DFT results

crystal  symmetry  system  functional  remark  result
Al2BAs3  I-4m2, No. 119  (001) plane strained biaxially by -0.75%  GGA-PBEsol  -  strain energy 1.010 meV atom⁻¹; avg. in-plane stress (+ = tension) -1.099 GPa
In4BAs2PSb2  Cm, No. 8  -  optB88-vdW  doubtful: it includes the strain energy of another functional's geometry  energy of mixing ΔE_mix (reference states: In4BAs3Sb2 and In4BP3Sb2, both in space group Cm) 5.702 meV atom⁻¹
Ta2ZnAl  Amm2, No. 38  -  HSE  -  heat of formation -0.17 eV atom⁻¹
barium calcium tungsten oxide (Ba2CaWO6)  C2/m, No. 12  +2% axial strain along [001] at fixed cross-section  GGA-PBEsol  -  total (electronic + ionic) dielectric constant 30.2
Ca2Ag3Sn  R-3m, No. 166  -  GGA-PBEsol  -  minimum optical phonon frequency ω_min at the Γ point (imaginary modes negative) 63.87 cm-1; ρ_ph(300 K) in the ab plane 23.27 micro-ohm cm; phonon-limited resistivity along the c axis at 300 K 14.15 micro-ohm cm; λ 0.336; conduction-electron mean free path at 300 K 8.996 nm
AlZrSiN  P63mc  on the lattice of AlTiSiN  r²SCAN  -  ⟨d_NN⟩ 2.175 angstrom; average nearest-neighbor distance at the 3-coordinate Zr site 2.386 angstrom
LiMgAuSe2  Pccm  -  r²SCAN  -  orientationally averaged effective hole mass (harmonic average) 0.676 m0
CaSiSeO6  P312  on the lattice of CaGeSeO6  r²SCAN  -  minimum optical phonon frequency ω_min at the Γ point (imaginary modes negative) 177.5 cm-1; mean high-frequency relative permittivity 3.379; long-wavelength index of refraction (isotropic average) 1.838; extraordinary minus ordinary refractive index -0.198
Ru2AgGa4  I4/mmm, No. 139  -  GGA-PBEsol  -  heat of formation -0.14 eV atom⁻¹
Ti7Mo  P4/mmm, No. 123  -  HSE  -  calculated energy gap 0.00 eV
MgBeSn2P2As2  P1  -  HSE  -  a 5.699 angstrom; b-axis length 5.704 angstrom; unit-cell parameter c 7.009 angstrom; crystal density 4.278 g/cm^3; ⟨d_NN⟩ 2.347 angstrom; shortest center-to-vertex distance in the Be coordination polyhedron 2.197 angstrom
Cu2HgSiSTeSe2  Cm, No. 8  -  GGA-PBEsol  -  G_VRH 25.28 GPa; E_VRH 67.48 GPa; Γ-point frequency of the computational cell's topmost phonon branch 449.4 cm-1; energy of mixing ΔE_mix (reference states: Cu2HgSiSSe3 and Cu2HgSiSTe3, both in space group Cm) 4.460 meV atom⁻¹; Voigt-Reuss-Hill Poisson ratio ν_VRH 0.335; polycrystalline longitudinal elastic wave velocity v_l 4.035 km s⁻¹
PbSi3C3Sn  Pm, No. 6  (001) plane strained biaxially by +2%  mBEEF  -  volume 16.3 Å³ per atom
CaWSeO3  P1, No. 1  -  GGA-PBEsol  -  bulk modulus K 60 GPa
Sc3CuO6  P-1, No. 2  (010) plane strained biaxially by +1.5%  r²SCAN  doubtful  mean high-frequency relative permittivity 6.056; long-wavelength index of refraction (isotropic average) 2.461
Ti3MnFe2  P4/mmm  at 4 GPa  GGA-PBEsol  -  total magnetic moment per atom 0.05 μ_B/atom